formula, symmetry, system, theory, remark, surface energy [J/m²]
CdHgO2, R-3m, "(11-20) surface, 7.0 Å film", SOGGA, -, 0.49
(110)-oriented C49 TiSi2 surface, Cmcm, thickness t = 10.2 Å, DFT (r2SCAN), -, 1.97
(001)-oriented TaTi2Si6 surface, C222, thickness t = 19.6 Å, hybrid DFT (HSE06), doubtful: it includes the strain energy of another functional's geometry, 2.25
(110)-oriented Ba3O2 surface, I4_1md, thickness t = 10.9 Å, hybrid DFT (HSE06), doubtful: it includes the strain energy of another functional's geometry, 0.22
(0001)-oriented Pd6La2P surface, R-3m, thickness t = 11.3 Å, rev-vdW-DF2, doubtful: it includes the strain energy of another functional's geometry, 1.17
(100)-oriented Al2In3P2As3 surface, Imm2, thickness t = 8.2 Å, hybrid DFT (HSE06), -, 0.67
(100)-oriented Cu4Mg2Ca surface, I4/mmm, thickness t = 9.9 Å, PET-OMat-S (machine-learned potential), -, 1.12
(110)-oriented RhCrTi2 surface, P4/mmm, thickness t = 4.2 Å, DFT-PBEsol, -, 2.46
Y3Cu2Zn4, C2/m, "(001) surface, 7.6 Å film", WC, doubtful: it includes the strain energy of another functional's geometry, 1.31
(010)-oriented Cu5PtSc6 surface, Cmmm, thickness t = 6.8 Å, hybrid DFT (HSE06), doubtful: it includes the strain energy of another functional's geometry, 1.43
(10-10)-oriented Ni2BaGe surface, P6_3/mmc, thickness t = 10.7 Å, PET-OMat-S (machine-learned potential), -, 1.08
Ag2PdO2, C2/m, "(110) surface, 5.6 Å film", DFT (LDA), doubtful: it includes the strain energy of another functional's geometry, 1.59